DFT results

When Ca2LaTaO6 (Pc) is calculated with r2SCAN with the gap of HSE06, with independent particles, the largest principal refractive index in the long-wavelength limit is 1.99 and the E_0 (Wemple-DiDomenico model) is 9.8 eV.
We ran r2SCAN with the gap of HSE06, with independent particles on GaZn₂NaTe₄ (I-42m) and found that its largest principal refractive index in the long-wavelength limit is 2.65 and its E_0 (Wemple-DiDomenico model) is 4.4 eV.
When Ta₂Bi₄O₁₁ (P-1) is calculated with r2SCAN with the gap of HSE06, with independent particles, the largest principal refractive index in the long-wavelength limit is 2.31 and the E_0 (Wemple-DiDomenico model) is 7.4 eV.
When HgBa₂S₃ (Pnma) is calculated with r2SCAN+rVV10 with the gap of HSE06, with independent particles, the largest principal refractive index in the long-wavelength limit is 2.42 and the E_0 (Wemple-DiDomenico model) is 5.4 eV.
We ran r2SCAN with the gap of HSE06, with independent particles on MgHgO2 (R-3m) and found that its largest principal refractive index in the long-wavelength limit is 2.45 and its E_0 (Wemple-DiDomenico model) is 6.5 eV.
When NbLa₂KO₆ (C2/m) (gap: G0W0) is calculated with r2SCAN with the gap of G0W0@r2SCAN, with independent particles, the largest principal refractive index in the long-wavelength limit is 1.94 and the E_0 (Wemple-DiDomenico model) is 10.2 eV.
We ran r2SCAN with the gap of HSE06, with independent particles on antimony tritelluride (Sb₂Te₃) (Pnma) and found that its largest principal refractive index in the long-wavelength limit is 6.00 and its E_0 (Wemple-DiDomenico model) is 1.8 eV.
When HP-Bi2O3 (P31c) is calculated with r2SCAN with the gap of HSE06, with independent particles, the largest principal refractive index in the long-wavelength limit is 2.45 and the E_0 (Wemple-DiDomenico model) is 6.2 eV.
We ran r2SCAN+rVV10 with the gap of HSE06, with independent particles on GaNaTe₂ (I4/mcm) and found that its largest principal refractive index in the long-wavelength limit is 3.11 and its E_0 (Wemple-DiDomenico model) is 4.1 eV.
We ran r2SCAN with the gap of HSE06, with independent particles on CTA (CsTiO₅As) and found that its largest principal refractive index in the long-wavelength limit is 1.90 and its E_0 (Wemple-DiDomenico model) is 8.5 eV.